DFT results

According to DFT-PBEsol, the Cd2 Se1 Te2 Zn1(010) surface (space group Imm2) (8.8 Å thick film) has a VBM depth below vacuum of 5.22 eV.